First-principles data

- rhombohedral HfNi$_{4}$Cu (R3m): r2SCAN (remark: the magnetic order is undecided) maximum atomic magnetic moment μ$_{max}$ 0.17 Bohr magnetons, μ_0M_s 0.03 T, abs((N_↑ − N_↓)/(N_↑ + N_↓)) at E$_{F}$ 30 %, ferromagnetic stabilization energy relative to the lowest competing magnetic order 0.0 meV per magnetic atom
- hexagonal lutetium cobaltite (P6$_{3}$cm): r²SCAN+U (remark: the magnetic order is undecided) maximum atomic magnetic moment μ$_{max}$ 1.89 Bohr magnetons, μ_0M_s 0.00 T, abs((N_↑ − N_↓)/(N_↑ + N_↓)) at E$_{F}$ 0.00 %, ferromagnetic stabilization energy relative to the lowest competing magnetic order 0.0 meV per magnetic atom
- monoclinic YCuO$_{3}$ (C2): r²SCAN+U (remark: the magnetic order is undecided) maximum atomic magnetic moment μ$_{max}$ 0.30 Bohr magnetons, μ_0M_s 0.02 T, abs((N_↑ − N_↓)/(N_↑ + N_↓)) at E$_{F}$ 54 %
- YBaO2 (P63/mmc, hexagonal): r²SCAN+rVV10 (remark: the magnetic order is undecided) maximum atomic magnetic moment μ$_{max}$ 0.16 Bohr magnetons, μ_0M_s 0.11 T, abs((N_↑ − N_↓)/(N_↑ + N_↓)) at E$_{F}$ 4 %
- triclinic HgIn$_{15}$O$_{24}$ (P1): r2SCAN (remark: the magnetic order is undecided) maximum atomic magnetic moment μ$_{max}$ 0.22 Bohr magnetons, μ_0M_s 0.02 T, ferromagnetic stabilization energy relative to the lowest competing magnetic order 0.0 meV per magnetic atom
- triclinic NaHg$_{11}$Zn$_{5}$RuO$_{18}$ (P1): r2SCAN (remark: the magnetic order is undecided) maximum atomic magnetic moment μ$_{max}$ 0.41 Bohr magnetons, μ_0M_s 0.02 T, ferromagnetic stabilization energy relative to the lowest competing magnetic order 0.0 meV per magnetic atom
- triclinic LiNd$_{3}$CuHf(SO$_{4}$)$_{4}$(TeO$_{3}$)$_{4}$ (P1): r²SCAN+U (remark: 4f moments left out; the magnetic order is undecided) maximum atomic magnetic moment μ$_{max}$ 0.74 Bohr magnetons, μ_0M_s 0.02 T, ferromagnetic stabilization energy relative to the lowest competing magnetic order 0.0 meV per magnetic atom
- LaRuRhH2 (C2/c): r2SCAN (remark: the magnetic order is undecided) maximum atomic magnetic moment μ$_{max}$ 0.20 Bohr magnetons, μ_0M_s 0.05 T, abs((N_↑ − N_↓)/(N_↑ + N_↓)) at E$_{F}$ 9 %, ferromagnetic stabilization energy relative to the lowest competing magnetic order 2 meV per magnetic atom
- tetragonal Ni$_{5}$Pd$_{4}$ (I4/mmm): r2SCAN maximum atomic magnetic moment μ$_{max}$ 0.98 Bohr magnetons, μ_0M_s 0.56 T, abs((N_↑ − N_↓)/(N_↑ + N_↓)) at E$_{F}$ 78 %, ferromagnetic stabilization energy relative to the lowest competing magnetic order 63 meV per magnetic atom
- BaMn4FeGaAs2 (P4/mmm): r2SCAN maximum atomic magnetic moment μ$_{max}$ 3.60 Bohr magnetons, μ_0M_s 0.00 T, abs((N_↑ − N_↓)/(N_↑ + N_↓)) at E$_{F}$ 0.00 %, ferromagnetic stabilization energy relative to the lowest competing magnetic order -9 meV per magnetic atom
- hexagonal LaScGe (P$\bar{6}$2m): r2SCAN maximum atomic magnetic moment μ$_{max}$ 0.65 Bohr magnetons, μ_0M_s 0.30 T, abs((N_↑ − N_↓)/(N_↑ + N_↓)) at E$_{F}$ 90 %, ferromagnetic stabilization energy relative to the lowest competing magnetic order 14 meV per magnetic atom
- orthorhombic ScTi$_{15}$O$_{32}$ (Amm2): r²SCAN+U (remark: the magnetic order is undecided) maximum atomic magnetic moment μ$_{max}$ 0.06 Bohr magnetons, μ_0M_s 0.02 T, abs((N_↑ − N_↓)/(N_↑ + N_↓)) at E$_{F}$ 66 %, ferromagnetic stabilization energy relative to the lowest competing magnetic order 0.4 meV per magnetic atom
- ZnNi12O6(OH)10F4 (C2/m): r²SCAN+U (remark: the magnetic order is undecided) maximum atomic magnetic moment μ$_{max}$ 1.70 Bohr magnetons, μ_0M_s 0.25 T, ferromagnetic stabilization energy relative to the lowest competing magnetic order -52 meV per magnetic atom
- monoclinic SrCa$_{2}$Ni$_{3}$Ir$_{3}$ (C2/m): r2SCAN maximum atomic magnetic moment μ$_{max}$ 0.30 Bohr magnetons, μ_0M_s 0.00 T, abs((N_↑ − N_↓)/(N_↑ + N_↓)) at E$_{F}$ 0.00 %, ferromagnetic stabilization energy relative to the lowest competing magnetic order -4 meV per magnetic atom
- cubic Ni$_{7}$O$_{8}$ (Fm$\bar{3}$m): r²SCAN+U maximum atomic magnetic moment μ$_{max}$ 1.66 Bohr magnetons, μ_0M_s 0.00 T, ferromagnetic stabilization energy relative to the lowest competing magnetic order -107 meV per magnetic atom
- trigonal Ni$_{4}$GeO$_{6}$ (P$\bar{3}$m1): r²SCAN+U (remark: the magnetic order is undecided) maximum atomic magnetic moment μ$_{max}$ 1.71 Bohr magnetons, μ_0M_s 0.22 T, ferromagnetic stabilization energy relative to the lowest competing magnetic order -74 meV per magnetic atom
- hexagonal uranium trialuminide (P6$_{3}$/mmc): r2SCAN maximum atomic magnetic moment μ$_{max}$ 2.38 Bohr magnetons, μ_0M_s 0.00 T, abs((N_↑ − N_↓)/(N_↑ + N_↓)) at E$_{F}$ 0.00 %, ferromagnetic stabilization energy relative to the lowest competing magnetic order -123 meV per magnetic atom
- monoclinic Ca$_{7}$Mn$_{16}$BeAs$_{16}$ (Cm): HSE06 maximum atomic magnetic moment μ$_{max}$ 4.34 Bohr magnetons, μ_0M_s 0.00 T
- triclinic BaPb$_{3}$Co$_{5}$Mn$_{3}$F$_{24}$ (P1): HSE06 maximum atomic magnetic moment μ$_{max}$ 4.25 Bohr magnetons, μ_0M_s 0.08 T, ferromagnetic stabilization energy relative to the lowest competing magnetic order -27 meV per magnetic atom
- cubic Co$_{2}$ZnGe (Fm$\bar{3}$m): r2SCAN maximum atomic magnetic moment μ$_{max}$ 0.76 Bohr magnetons, μ_0M_s 0.00 T, abs((N_↑ − N_↓)/(N_↑ + N_↓)) at E$_{F}$ 0.00 %, ferromagnetic stabilization energy relative to the lowest competing magnetic order -33 meV per magnetic atom
- CsNb4O10 (P21/c): r2SCAN (remark: the magnetic order is undecided) maximum atomic magnetic moment μ$_{max}$ 0.11 Bohr magnetons, μ_0M_s 0.04 T, abs((N_↑ − N_↓)/(N_↑ + N_↓)) at E$_{F}$ 41 %, ferromagnetic stabilization energy relative to the lowest competing magnetic order 3 meV per magnetic atom
- NaMn11Ge11O32(CO4) (P1): HSE06 (remark: the magnetic order is undecided) maximum atomic magnetic moment μ$_{max}$ 4.27 Bohr magnetons, μ_0M_s 0.07 T, ferromagnetic stabilization energy relative to the lowest competing magnetic order -20 meV per magnetic atom
- triclinic Hg$_{10}$Zn$_{6}$BeTcO$_{18}$ (P1): r2SCAN (remark: the magnetic order is undecided) maximum atomic magnetic moment μ$_{max}$ 1.67 Bohr magnetons, μ_0M_s 0.06 T, ferromagnetic stabilization energy relative to the lowest competing magnetic order -1 meV per magnetic atom
- tetragonal CeCmO$_{4}$ (P4/mmm): r2SCAN maximum atomic magnetic moment μ$_{max}$ 5.79 Bohr magnetons, μ_0M_s 0.00 T, ferromagnetic stabilization energy relative to the lowest competing magnetic order -14 meV per magnetic atom